Computed values

r2SCAN gives an O atom (bonded to 1 In, 1 Ga and 2 Zn at 1.88 to 2.17 Å) in InGaZnO$_{4}$ (amorphous, low density, 5.53 g/cm³) (defect-free, quenched sample 6) (remark: such values missed their lab check; a learned potential made the glass) a quadrupole coupling C_Q of ¹⁷O of 1.42 MHz and a field-gradient asymmetry η of 0.23.